Calculated properties

Compound; Space group; System; Method; Remark; Result
Ti2RuAl; P4/mmm, tetragonal; -; MACE-MPA-0 (machine-learned potential); without LO-TO splitting; ω_max(Γ) 299 1/cm
ThRu2B2; Fddd; (001) surface, 10.0 Å film; PET-MAD-S 1.6 (machine-learned potential); -; surface energy σ 2.24 J/m2
Sc3BiO6; R3, rhombohedral; neutral scandium vacancy defect (v(Sc)) (site 2 of 3), 40-atom cell; PBEsol; -; "total spin moment per cell 0.998 Bohr magnetons; largest on-site spin moment 0.152 Bohr magnetons"
Na4MoWO8; F-43m, cubic; -; HSE06@PBE; -; calculated VBM–CBM gap 6.38 eV
BeCdSSe; R3m, rhombohedral; (11-20) surface plane, 5.8 Å film; PBEsol; -; "average nearest-neighbor distance 2.180 angstrom; slab thickness between the outermost nuclei 4.339 angstrom; shortest interatomic distance 2.003 angstrom"
TiSiGe; C2/m; (100) surface, 13.7 Å film; r2SCAN; -; density of states within about 0.2 eV of the Fermi energy 0.315 states/eV per atom
Ga3P2As; Cm, monoclinic; neutral phosphorus-on-arsenic antisite defect (P(As)) (site 2 of 2), 36-atom cell; r2SCAN; -; "average outward displacement of the defect's nearest neighbors -0.060 angstrom; maximum change in position of a host atom 0.066 angstrom"
AuCuSn2; P-3m1, trigonal; (11-20) surface plane, 8.6 Å film; PET-MAD-S 1.6 (machine-learned potential); -; surface energy σ 0.85 J/m2